compound  symmetry  case  method  cell length a [Å]  b-axis length [Å]  c-axis lattice parameter [Å]  average distance from the dopant site to its 7 nearest neighbors [Å]  relative variation of the volume per atom [%]
MoCr3B4  Amm2, #38  tungsten on the chromium site (W(Cr)) (site 2 of 2), x_W = 16.7%  GGA-PBEsol  5.942  3.001  8.064  2.277  3.249